Ba2SeICl in P3m1 by r2SCAN+rVV10 -> valence-band hole effective mass within the ab plane 5.3 m_e, hole effective mass along the c axis 28 m_e